Within PBEsol+SOC, TiIr6Rh (No. 225) (remark: doubtful) is found to have an electronic DOS in a window of about ±0.2 eV centered on the Fermi energy of 0.720 states/eV per atom.
ScTi2B6 (No. 191) (same cell size and shape as ScV2B6) was studied in LAK, where its electronic DOS in a window of about ±0.2 eV centered on the Fermi energy equals 0.167 states/eV per atom.
Within optB88-vdW, MgRhGa (P-62m) is found to have an electronic DOS in a window of about ±0.2 eV centered on the Fermi energy of 0.367 states/eV per atom.
MoAlO4 (No. 65) was studied in HSEsol, where its electronic DOS in a window of about ±0.2 eV centered on the Fermi energy equals 0.062 states/eV per atom.
Mg2Rh3In (No. 65) was studied in PBEsol+SOC, where its electronic DOS in a window of about ±0.2 eV centered on the Fermi energy equals 0.418 states/eV per atom.
Mg2CuSn (No. 123) (same cell size and shape as Mg2AuSn) was studied in vdW-DF3-opt2, where its electronic DOS in a window of about ±0.2 eV centered on the Fermi energy equals 0.363 states/eV per atom.
Ta2W2Al (No. 139) (same cell size and shape as Ta2W2Cu) was studied in LDA (VWN), where its electronic DOS in a window of about ±0.2 eV centered on the Fermi energy equals 0.857 states/eV per atom.
Within HSE06, Nb6Cu3Ag (No. 38) (biaxial ε∥ = -2.25%, (010) plane) is found to have an electronic DOS in a window of about ±0.2 eV centered on the Fermi energy of 0.434 states/eV per atom, a strain energy of 16.82 meV per atom and a mean in-plane stress σ∥ (positive = tensile) of -7.724 GPa.
HfTiVN3 (No. 156) (biaxial ε∥ = -1.6%, (0001) plane) was studied in HSE06, where its electronic DOS in a window of about ±0.2 eV centered on the Fermi energy equals 0.371 states/eV per atom, its strain energy equals 5.565 meV per atom and its mean in-plane stress σ∥ (positive = tensile) equals -5.438 GPa.
TaIrNi (No. 194) was studied in LAK, where its electronic DOS in a window of about ±0.2 eV centered on the Fermi energy equals 0.265 states/eV per atom.
Within SCAN+rVV10, ScCu4Al (No. 216) is found to have an electronic DOS in a window of about ±0.2 eV centered on the Fermi energy of 0.159 states/eV per atom.
Within PBEsol, Ru2IrNi2Al5 (No. 99) (uniaxial [100] strain of +3%) is found to have an electronic DOS in a window of about ±0.2 eV centered on the Fermi energy of 0.432 states/eV per atom, a strain energy of 7.049 meV per atom and an axial stress under uniaxial loading (tensile positive) of 5.928 GPa.
Within LDA, NbVPd8 (No. 65) is found to have an electronic DOS in a window of about ±0.2 eV centered on the Fermi energy of 1.115 states/eV per atom.
Ta4Mo3 (P6/mmm) (on the lattice of Ta4Cr3) was studied in r2SCAN, where its electronic DOS in a window of about ±0.2 eV centered on the Fermi energy equals 0.872 states/eV per atom.
Within AM05, W2VMo (No. 225) is found to have an electronic DOS in a window of about ±0.2 eV centered on the Fermi energy of 0.460 states/eV per atom and a mean Fermi speed of 6.890 10⁵ m/s.
Within HSE06, Lu2SbTe (P4/mmm) is found to have an electronic DOS in a window of about ±0.2 eV centered on the Fermi energy of 0.267 states/eV per atom and a mean Fermi speed of 9.600 10⁵ m/s.
HfIr2Cu (I4/mmm) (on the lattice of TaIr2Cu) was studied in revTPSS, where its electronic DOS in a window of about ±0.2 eV centered on the Fermi energy equals 0.704 states/eV per atom and its mean Fermi speed equals 3.991 10⁵ m/s.
ScMoSnN (No. 164) was studied in HSE12+SOC, where its electronic DOS in a window of about ±0.2 eV centered on the Fermi energy equals 0.338 states/eV per atom.
Within r2SCAN+rVV10, NiCdGa (No. 38) is found to have an electronic DOS in a window of about ±0.2 eV centered on the Fermi energy of 0.419 states/eV per atom.
Ru2PtNi (No. 65) ((100) in-plane biaxial strain of +2.4%, no out-of-plane cell relaxation) was studied in AM05, where its electronic DOS in a window of about ±0.2 eV centered on the Fermi energy equals 1.591 states/eV per atom, its mean Fermi speed equals 3.323 10⁵ m/s, its strain energy equals 29.68 meV per atom and its mean in-plane stress σ∥ (positive = tensile) equals 14.39 GPa.
LiSmS2 (No. 166) was studied in r2SCAN, where its electronic DOS in a window of about ±0.2 eV centered on the Fermi energy equals 0.587 states/eV per atom, its mean Fermi speed equals 0.752 10⁵ m/s, its spin polarization near the Fermi level equals 99.99 % and its max. atomic spin moment ms equals 5.139 Bohr magnetons.
alpha-TiAu (uniaxial [001] strain of +1.6%) was studied in rev-vdW-DF2, where its electronic DOS in a window of about ±0.2 eV centered on the Fermi energy equals 0.528 states/eV per atom, its mean Fermi speed equals 4.290 10⁵ m/s, its strain energy equals 1.604 meV per atom and its axial stress under uniaxial loading (tensile positive) equals 1.760 GPa.
Within r2SCAN, MgGa3 (No. 221) is found to have an electronic DOS in a window of about ±0.2 eV centered on the Fermi energy of 0.327 states/eV per atom, an isotropically averaged Drude plasma energy of 9.775 eV and a direction-averaged ρλ of 7.597 10⁻¹⁶ Ω m².
Within BEEF-vdW, AgCuSb (F-43m) (-4.5% biaxial strain in the (001) plane, other dimensions held) is found to have an electronic DOS in a window of about ±0.2 eV centered on the Fermi energy of 0.333 states/eV per atom, a mean Fermi speed of 9.900 10⁵ m/s, a strain energy of 45.01 meV per atom and a mean in-plane stress σ∥ (positive = tensile) of -8.749 GPa.
ordered YTe0.5Se1.5 (No. 115) was studied in PBEsol, where its electronic DOS in a window of about ±0.2 eV centered on the Fermi energy equals 0.165 states/eV per atom, its G_VRH equals 31.92 GPa, its Young's modulus E in the Hill approximation equals 84.20 GPa, its elastic stiffness coefficient c11 equals 116.6 GPa, its elastic stiffness coefficient c12 equals 74.49 GPa and its elastic stiffness coefficient c13 equals 42.63 GPa.
Within PBEsol, Au2CuIn2Sn (No. 160) is found to have an electronic DOS in a window of about ±0.2 eV centered on the Fermi energy of 0.355 states/eV per atom.
Within r2SCAN+rVV10, TiPd4 (No. 87) is found to have an electronic DOS in a window of about ±0.2 eV centered on the Fermi energy of 0.950 states/eV per atom.
Within PBEsol, PtV2Si2 (No. 127) is found to have an electronic DOS in a window of about ±0.2 eV centered on the Fermi energy of 0.807 states/eV per atom, a G_VRH of 106.4 GPa, a Young's modulus E in the Hill approximation of 272.6 GPa, an elastic stiffness coefficient c11 of 361.6 GPa, an elastic stiffness coefficient c12 of 173.1 GPa and an elastic stiffness coefficient c13 of 153.8 GPa.
Ta2TiB6 (No. 191) was studied in HSE06, where its electronic DOS in a window of about ±0.2 eV centered on the Fermi energy equals 0.213 states/eV per atom.
Within HSE06, AuCu2Al (No. 47) (same cell size and shape as AuCu2Zn) (remark: doubtful: the k-mesh, or the interpolation on it, may be too coarse) is found to have an electronic DOS in a window of about ±0.2 eV centered on the Fermi energy of 0.235 states/eV per atom and a mean Fermi speed of 11.21 10⁵ m/s.
Within optB88-vdW, ZrHf2TaN4 (P2/m) is found to have an electronic DOS in a window of about ±0.2 eV centered on the Fermi energy of 0.355 states/eV per atom.
Hf6NiAl2 (No. 189) was studied in HSE12s, where its electronic DOS in a window of about ±0.2 eV centered on the Fermi energy equals 0.653 states/eV per atom.